Computed values

Crystal; Symmetry; Case; Method; Remark; Result
D022 TiAl3; I4/mmm, tetragonal; substitutional scandium on the aluminum site (Sc_{Al}) (site 1 of 2), substituted fraction x = 1/27; optB88-vdW; doubtful: it includes the strain energy of another functional's geometry; substitution energy 0.4 eV
La3Pd2CuIn3(10-10) surface; P-62m, hexagonal; thickness t = 13.2 Å; HSE06; doubtful: it includes the strain energy of another functional's geometry; E_surf 1.1 J m⁻²
SrPtWO6; P312; (11-20) surface, 5.2 Å film; PBEsol; doubtful: a missing or small moment may come from starting with too little spin, or none; electron affinity χ 5.8 eV
TaNb2Mo3; Cmmm, orthorhombic; -; HSE06; -; average DOS within approximately ±0.2 eV of the Fermi level 0.599 states/eV per atom
La2Zn3GaGe4; P-4m2, tetragonal; neutral antisite zinc on the lanthanum sublattice (Zn_{La}), supercell of 30 atoms; PBEsol; -; average DOS within approximately ±0.4 eV of the Fermi level 0.312 states/eV per atom
CaPtO3; P6322; -; RPA@r2SCAN; -; formation energy per atom -1.7 eV per atom
Y2Au; Pnma, orthorhombic; -; PBEsol; -; formation energy per atom -0.7 eV per atom
W2Rh3Zn; P4/mmm; neutral Zn-on-Rh antisite (next to 4 Rh, 4 W and 4 Zn), 24-atom cell; LDA; -; average DOS within approximately ±0.4 eV of the Fermi level 0.516 states/eV per atom
TaAlSi; P3_212, trigonal; -; PBEsol; -; average DOS within approximately ±0.2 eV of the Fermi level 0.438 states/eV per atom
Sc2TeSe; R3m; -; PET-OMAD-S (machine-learned potential); -; "Hill shear modulus 47.24 GPa; E_Hill 117.7 GPa; elastic constant C11 128.5 GPa; elastic constant C12 33.94 GPa; elastic constant C13 59.82 GPa; elastic constant C33 137.4 GPa"
Ti2Si(100) surface; I4/mcm, tetragonal; thickness t = 15.2 Å; optB88-vdW; doubtful: it includes the strain energy of another functional's geometry; E_surf 2.8 J m⁻²
SrRu2O6; P-31m, trigonal; substitutional selenium on the oxygen site (Se_{O}), substituted fraction x = 1/18; HSE06; doubtful: it includes the strain energy of another functional's geometry; substitution energy 2.9 eV
Bi2WO6; Aea2, orthorhombic; substitutional titanium on the tungsten site (Ti_{W}), substituted fraction x = 1/4; HSE06; -; "mean dopant–neighbour distance over the 4 closest atoms 1.899 Å; change in average atomic volume -0.497 %"
ZnWN2; P63/mmc; -; HSE06; -; "calculated direct gap E_g,dir 2.374 eV; directional harmonic mean hole mass ⟨1/m_h*⟩⁻¹ 0.564 mₑ"
La2Ir3CoSi4; P-4m2, tetragonal; -; r2SCAN; -; average DOS within approximately ±0.4 eV of the Fermi level 0.450 states/eV per atom
Pt3NiAl4; P4/mmm, tetragonal; substitutional silver on the platinum site (Ag_{Pt}) (14-fold site), substituted fraction x = 1/12; r2SCAN+rVV10; -; substitution energy 1.5 eV